DFT results

## a single Ir adatom at an A step (with a square microfacet), with Sn in every second site of its edge, of Ir(111)
PBEsol results
remark: the same calculation in r2SCAN+rVV10 missed its lab check on barriers; the adatom is metastable, as it's lower once it enters or rearranges the surface; the added element's arrangement is assumed
energy barrier for adatom hops across the upper terrace: 0.384 eV
hop barrier for an adatom attached at the step's foot, moving along the step: 1.212 eV
step-descent barrier by hopping, from the upper step edge: 1.034 eV
Ehrlich–Schwoebel barrier for hopping (step-descent saddle energy minus terrace saddle energy): 0.607 eV
push-out barrier for step descent, from the upper edge: 0.076 eV
ES barrier for descent by exchange, E_saddle(step) − E_saddle(terrace): -0.351 eV

## amorphous SiO2 network averaging 1/6 OH group per Si atom (model stoichiometry Si36O75H6), reaction Si-O + HCl → Si-Cl + H-O of one molecule with one Si-O bond, attack at the Si of one SiO4 unit, 1.61 Å bond picked for low final-state energy, leaving O shared by 2 Si with a bridging angle of 141°
rev-vdW-DF2 on r2SCAN+rVV10 geometries results
remark: the same calculation in r2SCAN+rVV10 missed its lab check on reaction energies; the glass is a bond-switching model
energy change on reaction, starting from the free gas and the gas-free glass (negative when favoured): -0.28 eV

## polar orthorhombic (Pca2_1) ZrO2, Ce on 6.25% of cation sites, dopants filling adjacent cation planes in turn, planes normal to the polar phase's c axis, Zr30Ce2O64 cell, zero applied stress, homogeneous P reversal with polar → spacer and spacer → polar layer transformation
LDA results
remark: the same calculation in r2SCAN+rVV10 missed its lab check; real films switch at far lower fields
E_c (intrinsic, max. path slope, forward): 7.4 MV/cm
backward-switching intrinsic E_c, from the steepest gradient of the energy–polarization path: 7.9 MV/cm

## free-standing (110)-oriented anatase TiO2 film (I41/amd, 8 cation layers thick), clean slab
r2SCAN+rVV10 results
remark: not checked against measurements; these methods wrongly put other TiO2 phases below rutile
energy difference ΔE relative to the bulk tetragonal rutile (P42/mnm) phase: 590.3 meV per cation
energy of the parent bulk crystal relative to bulk rutile (P42/mnm): -4.3 meV per cation

## gas-phase dissociation Mo(MeCp)(CO)2(NO)⁺ → Mo(MeCp)(CO)(NO)⁺ + CO
ωB97M-V//ωB97X-D3(BJ) results
remark: not checked against measurements; far from the other functionals; the double hybrid and the other functionals disagree
0 K dissociation energy: 1.65 eV

## wurtzite zinc monoxide, N on the O site complexed with H in an interstitial position, most stable geometry for each charge state
HSE06 results
remark: not checked against measurements
algebraically smallest eigenvalue of P_ij, the elastic dipole tensor, in the 0 charge state (positive if the crystal expands): -0.3 eV
intermediate principal elastic dipole component, charge 0 (sign convention: positive = expansive): 3.9 eV
largest principal value of the elastic dipole tensor in charge state 0 (positive for lattice expansion): 4.4 eV

## CaZn5 (space group P6/mmm), r2SCAN structure
PBEsol + Boltzmann transport with a constant mean free path results
remark: the same calculation in r2SCAN missed its lab check
weak-field ordinary Hall coefficient at 295 K with the magnetic field along the a axis: 1.64 ×10⁻¹⁰ m³/C
low-field ordinary Hall coeff. (295 K, B ∥ c, n-type negative): 0.152 ×10⁻¹⁰ m³/C
direction-averaged ordinary low-field Hall coefficient R_H at 295 K (negative for electrons): 1.14 ×10⁻¹⁰ m³/C

## w-aluminium nitride, As on the N site, charge +3, spin 1/2, about C1 symmetry, nucleus: Al with 4 N at 1.86 to 1.91 Å, 4.96 Å from the atom with the most spin
r2SCAN on HSE06 geometries results
²⁷Al C_Q: -3.99 MHz
N↑ − N↓ in the atom's Voronoi cell: 0.008 electrons

## reaction Ta(N(CH3)2)3N* → Ta(N(CH3)2)2N* + N(CH3)2* on N-terminated ε-TaN(10-11)
optB88-vdW//rev-vdW-DF2 results
remark: this method puts whole depositions too far uphill
reaction energy at infinite separation of the adsorbed species: -1.05 eV

## gaseous ZnMe2(thf), name: dimethyl(tetrahydrofuran)zinc
ωB97X-D3(BJ) results
ZPE: 5.192 eV

## bare Au(111), ordered monolayer of the thiol C12H10S (R-SH → RS* + ½ H2, R = biphenyl-4-yl), 3.92 molecules per nm², 2 per cell
r2SCAN+rVV10 on rev-vdW-DF2 geometries results
remark: not checked against measurements; without the herringbone reconstruction
bare-substrate work function: 5.30 eV

## a-In-Zn-O (cation ratio In:Zn = 1:3), In atom (bonded to 5 O; 3.26 Å from the defect) at interstitial H (charge +1; as a hydroxyl; nearest metals Zn at 2.4 Å, Zn at 2.4 Å, Zn at 2.5 Å, Zn at 2.9 Å and Zn at 2.9 Å)
HSE06 on r2SCAN geometries results
remark: such values missed their lab check, which had only other elements; a learned potential made the glass
QCC C_Q for In-115: 254 MHz

## a-SiO2 with 4.1 OH/nm², etch step (*O)3Si(OH) + HBr(g) → (*O)3SiBr + H2O(g) (HBr replacing OH), one Si at the site coordinated before the step to O at 1.59, 1.61, 1.64 and 1.65 Å, 1.45 nm² simulation cell
rev-vdW-DF2//r2SCAN+rVV10 results
remark: not checked against measurements; one patch of a glass that a learned potential made; one site of one small amorphous model; the surface is metastable, as it has a lower form
reactant adsorption energy before reaction (negative means binding): -0.44 eV
ΔE_r from isolated reactants to desorbed products: 0.62 eV
reaction energy from the separated reactants to the adsorbed products, before desorption: 0.41 eV
energy change on desorption of the gaseous product: 0.20 eV

## polar orthorhombic (Pca21) Hf0.5Zr0.5O2 with Ga on 6.25% of the cation sites, Sc on 6.25% of the cation sites and compensating vacancies on 3.12% of the O sites, stress-free, one quasi-random Hf14Zr14Ga2Sc2O62 cell, uniform polarization reversal with the polar and spacer layers swapping roles
r2SCAN+rVV10 results
remark: not checked against measurements; a more distorted form of the stress-free polar phase is lower
barrier height for polarization switching: 54.2 meV per formula unit
ΔE between final and initial polarization states, E_final − E_initial, with dopants kept on their original sites: 39.5 meV per formula unit
half of the polarisation reversal 2P_s along the c-axis: 42.7 μC/cm2

## gaseous CHCOH, partial pressure 10 Pa in 100 Pa of N2
unimolecular rate theory on ωB97M-V//PBE0-D3(BJ) results
remark: this method missed its lab check on main-group rates; faster routes may be missing
log10 of the upper limit to the total single-step unimolecular decomposition rate in s⁻¹ at 100 °C: -27.3
log10 of the upper limit to the total single-step unimolecular decomposition rate in s⁻¹ at 200 °C: -18.9
log10 of the upper limit to the total single-step unimolecular decomposition rate in s⁻¹ at 300 °C: -13.5
log10 of the upper limit to the total single-step unimolecular decomposition rate in s⁻¹ at 400 °C: -9.7
temperature giving an upper bound of 0.01 s⁻¹ on the total first-order rate constant for one-step unimolecular decomposition: 790 °C

## Si(SiH3)Cl + Cl⁻ channel of DEA to gaseous Si(SiH3)Cl2
r2SCAN-D4//ωB97X-D3(BJ) results
remark: not checked against measurements
thermochemical threshold at 0 K: 0.30 eV

## gas-phase reaction WF6 + cyclo[OSiH2OSiH2] → W(OSiH2OSiH2F)F5, second reactant: a molecular model of a siloxane ring of two Si; surface modeled: silica
CCSD(T)//ωB97X-D3(BJ) results
remark: not checked against measurements; its basis overbinds saddles with such heavy atoms, so the barrier is probably too low
ΔH‡ (298 K, singlet path, vs. separated reactants): -10.1 kJ mol⁻¹

## isolated neutral Ag–Sn atom pair, lowest-energy state found, with respect to the isolated atoms
scalar-relativistic r2SCAN results
remark: not checked against measurements
pair potential V(r) at r = 0.35 Å: 8937.1 eV
pair potential V(r) at r = 0.4 Å: 6175.1 eV
pair potential V(r) at r = 0.45 Å: 4469.1 eV
pair potential V(r) at r = 0.5 Å: 3330.6 eV
pair potential V(r) at r = 0.6 Å: 1897.9 eV
pair potential V(r) at r = 0.7 Å: 1089.8 eV

## antipolar orthorhombic (Pbca) ZrO2 co-doped with 6.25 cat.% Lu and 6.25 cat.% Ta, 0 GPa, Zr28Lu2Ta2O64 quasirandom supercell, single configuration
r2SCAN+rVV10 results
remark: not checked against measurements
min(a_pc, b_pc, c_pc): 5.031 angstrom
intermediate edge length of the pseudocubic cell: 5.084 angstrom
longest pseudocubic lattice parameter: 5.256 angstrom

## reaction NCl2Br(g) + e⁻ → NClBr⁺(g) + Cl(g) + 2e⁻
PBE0-D3(BJ)//ωB97X-D3(BJ) results
remark: not checked against measurements
thermochemical threshold at 0 K: 11.29 eV

## threefold-coordinated (sp²) amorphous BN, reaction B-N + NH3 → B-NH2 + H-N of one molecule with one B-N bond, single typical site: bond length 1.46 Å, B under attack with 3 N neighbors, departing N with 3 B neighbors and angles to the bond of 106° and 128°
r2SCAN+rVV10 results
remark: this method missed its lab check on reaction energies; the glass is a bond-switching model; other bonds change too
energy change on reaction, starting from the free gas and the gas-free glass (negative when favoured): 0.16 eV

## Si-Si bond scission in adsorbed Si2 to give 2 Si* on Rh(211)
r2SCAN+rVV10//rev-vdW-DF2 results
remark: the same calculation in rev-vdW-DF2 missed its lab check; an adsorbate's atoms are at most weakly bonded to each other; the barrier may be too low, as DFT didn't follow the whole path; the slab's lower magnetic state isn't used
reaction barrier measured from the adsorbed reactant: 0.65 eV

## zircon-type ZrSiO4, Li in an interstitial position
r2SCAN results
Li–O nearest-neighbour bond length for charge 0: 1.84 angstrom

## CHCHCHCHCH(ads) → CHCHCHCHC(ads) + H(ads) on the Ru(10-11) surface
rev-vdW-DF2 results
TS C···H distance (bond cleavage): 1.49 angstrom
magnitude of the imaginary frequency at the transition state in the rigid-slab approximation: 759 1/cm
net Bader charge of the adsorbate at the transition state: -1.00 e
E_ZPE(TS) − E_ZPE(IS): -0.09 eV